Simulation summary

RPBE//r²SCAN+rVV10 predicts that the reaction La* + 3 Cl* + 2 CO(g) → La vacancy + LaCl3(CO)2(g) at a top La atom (originally bonded to 8 Cl) on LaCl₃(101̄0) surface (1.96 nm² cell) (remark: not checked against measurements) has an overall energy of reaction per atom etched of 1.63 eV.

r²SCAN+rVV10//rev-vdW-DF2 gives the reaction H2* + F* → HF* + H* on Mo(110) precovered with 8.0 O per nm² (1.12 nm² cell) (remark: the same calculation in rev-vdW-DF2 missed its lab check on clean surfaces' barriers) an Ea relative to separately adsorbed reactants of 0.91 eV and an activation energy of the reverse reaction from the separately adsorbed products of 0.55 eV.

transition-state theory on rev-vdW-DF2//r²SCAN+rVV10 predicts that the reaction Ru(EtCp)2 → Ru(EtCp)* + EtCp* (Ru(EtCp)2 = bis(ethylcyclopentadienyl)ruthenium) on bare Co(0001) (0.84 nm² cell, gas at 10 Pa) (remark: this method missed its lab check on sticking probabilities; a higher saddle may lie on the way; a lower, reacted state exists; crowded by its periodic images; the product can fall back, so it assumes a further step that takes 1 s) has a log10(r_net / s⁻¹) per site at 150 °C, competing reactions neglected of 3.8, a log10(r_net / s⁻¹) per site at 250 °C, competing reactions neglected of 3.0, a log10(r_net / s⁻¹) per site at 350 °C, competing reactions neglected of 2.0 and a log10(r_net / s⁻¹) per site at 450 °C, competing reactions neglected of 0.2.

scalar-relativistic MP2 gives an isolated pair of neutral Ca and In atoms (lowest electronic state found, relative to the separate atoms) (remark: not checked against measurements) a V(r = 0.7 Å) of 582.3 eV, a V(r = 0.8 Å) of 354.0 eV, a V(r = 0.9 Å) of 226.7 eV, a V(r = 1 Å) of 151.2 eV, a V(r = 1.1 Å) of 103.3 eV and a V(r = 1.2 Å) of 71.42 eV.